Simulation summary

formula & space group & system & theory & result \\
\hline
tantalum titanium vanadium carbide Ta$_3$Ti$_2$VC$_6$ & P$\bar{1}$, No. 2 & Mo$_\text{Ta}$ (site 2 of 2), substituted fraction x = 1/6 & r²SCAN+SOC & density of states N(E) averaged over approximately E$_F$ ± 0.4 eV 0.350 states/eV per atom \\
intermetallic Ta$_3$Ir$_5$ & Cmmm, No. 65 & - & BEEF-vdW & density of states N(E) averaged over approximately E$_F$ ± 0.4 eV 0.683 states/eV per atom \\
Co6Pd2FeNi & Amm2 & - & BEEF-vdW & density of states N(E) averaged over approximately E$_F$ ± 0.4 eV 0.961 states/eV per atom; degree of spin polarisation around E$_F$ -63.86 %; largest atomic spin magnetic moment 2.747 μB \\
La$_2$Pd$_4$Sb$_3$As & P$\bar{4}$m2, No. 115 & neutral V$_\text{Pd}$ (site 2 of 3), simulation box of 30 atoms & HISS & density of states N(E) averaged over approximately E$_F$ ± 0.4 eV 0.302 states/eV per atom \\